rhombohedral Pb₃Cd₂S₃Se₂ (R3m)
functional: HSEsol
calculated band gap: 1.11 eV